Q: What does EAM (force field) give for a (110)-oriented Pd2NiAu surface in No. 123 (d_slab = 3.9 Å)?
A: The specific surface energy is 1.5 J/m².

Q: What does DFT (PBEsol) give for Ti5MoCu2 in I4/mmm?
A: The heat of formation is -0.1 eV atom⁻¹.

Q: What does AM05 give for a silicon-for-germanium substitution (SiGe) in CoNi5Ge2 in No. 55 (substituted fraction x = 1/8) (remark: doubtful: it includes the strain energy of another functional's geometry)?
A: The substitutional energy is -0.8 eV.

Q: What does DFT (PBEsol) give for a (10-11)-oriented RhPt4 surface in No. 166 (d_slab = 4.8 Å)?
A: The mean density of states in a window of roughly ±0.2 eV centred on EF is 1.578 states/eV per atom.

Task: estimate the r2SCAN+D3(BJ)-ATM result for an indium-for-cadmium substitution (InCd) in Cs3CdCl5 in No. 140 (substituted fraction x = 1/4).
Answer: cell spin magnetic moment 1 Bohr magnetons and largest atomic spin magnetic moment 0.307 Bohr magnetons

Task: estimate the r2SCAN meta-GGA result for a (10-11)-oriented Na3Bi surface in No. 165 (d_slab = 10.3 Å).
Answer: specific surface energy 0.5 J/m²

Q: What does DFT (PBEsol) give for a neutral Sb vacancy in Ni5Ga2Sb in I4/mmm (32-atom cell)?
A: The mean density of states in a window of roughly ±0.4 eV centred on EF is 0.690 states/eV per atom.

Q: What does HSE12s give for a sheet of ZrSnSe4 in Cmc21 (2 layers)?
A: The electron affinity χ is 4.1 eV.